First-principles data

lithium, (11-20)-oriented slab, roughly 8 Å in thickness, outermost Li sites occupied by Y; GGA-PBEsol; average nearest-neighbor distance ⟨d<sub>NN</sub>⟩ 3.039 Å; thickness d from the bottommost to the topmost atom 7.007 Å; nearest-neighbour distance from a substitution site to the rest of the slab 3.217 Å
Ti<sub>2</sub>ZnSi (space group Pmmm, No. 47), (110) surface plane, 6.8 Å slab; GGA-PBE; average nearest-neighbor distance ⟨d<sub>NN</sub>⟩ 2.701 Å; geometric slab thickness excluding atomic radii 4.755 Å; closest atom–atom distance 2.656 Å
indium antimonide, (110)-oriented slab, roughly 11 Å in thickness, outermost Sb sites occupied by Bi; DFT-LDA; average nearest-neighbor distance ⟨d<sub>NN</sub>⟩ 2.797 Å; thickness d from the bottommost to the topmost atom 9.891 Å; nearest-neighbour distance from a substitution site to the rest of the slab 2.838 Å
211 MAX phase Nb<sub>2</sub>AlC, (11-20) surface plane, 6.2 Å slab; GGA-PBEsol; average nearest-neighbor distance ⟨d<sub>NN</sub>⟩ 2.246 Å; geometric slab thickness excluding atomic radii 4.548 Å; closest atom–atom distance 2.042 Å
niobium carbide, (001)-oriented slab, roughly 11 Å in thickness, outermost Nb sites occupied by Hf; GGA-PBE; average nearest-neighbor distance ⟨d<sub>NN</sub>⟩ 2.210 Å; thickness d from the bottommost to the topmost atom 9.057 Å; nearest-neighbour distance from a substitution site to the rest of the slab 2.202 Å
ordered In<sub>0.5</sub>Ga<sub>0.5</sub>Se<sub>0.5</sub>Te<sub>0.5</sub> (space group R3m, No. 160), two-dimensional (2D) nanosheet, 1-layer slab; PBE+D3(BJ); average nearest-neighbor distance ⟨d<sub>NN</sub>⟩ 2.648 Å; thickness d from the bottommost to the topmost atom 5.203 Å; unit-cell parameter a 4.054 Å
ordered Sn<sub>0.5</sub>Ge<sub>0.5</sub>O<sub>2</sub> (space group P2<sub>1</sub>/c, No. 14), (010) surface plane, 4.9 Å slab; GGA-PBEsol; average nearest-neighbor distance ⟨d<sub>NN</sub>⟩ 1.857 Å; geometric slab thickness excluding atomic radii 4.293 Å; closest atom–atom distance 1.792 Å
Al4As3Sb (space group R3m), (11-20) surface, 8.3 Å film; GGA-PBE; average nearest-neighbor distance ⟨d<sub>NN</sub>⟩ 2.489 Å; geometric slab thickness excluding atomic radii 7.358 Å; closest atom–atom distance 2.451 Å
Nb2AsP (space group Imm2), (010) surface, 5.1 Å film; GGA-PBEsol; average nearest-neighbor distance ⟨d<sub>NN</sub>⟩ 2.497 Å; geometric slab thickness excluding atomic radii 3.399 Å; closest atom–atom distance 2.444 Å
β-cobalt, (110) surface plane, 6.1 Å slab; GGA-PBEsol; average nearest-neighbor distance ⟨d<sub>NN</sub>⟩ 2.353 Å; geometric slab thickness excluding atomic radii 4.676 Å; closest atom–atom distance 2.338 Å
IGZO (space group R3m, No. 160), (11-20) surface plane, 5.0 Å slab; GGA-PBEsol; average nearest-neighbor distance ⟨d<sub>NN</sub>⟩ 1.935 Å; geometric slab thickness excluding atomic radii 3.553 Å; closest atom–atom distance 1.841 Å
KO<sub>3</sub>Br (space group R3m, No. 160), (11-20) surface plane, 5.9 Å slab; GGA-PBEsol; average nearest-neighbor distance ⟨d<sub>NN</sub>⟩ 1.878 Å; geometric slab thickness excluding atomic radii 4.863 Å; closest atom–atom distance 1.663 Å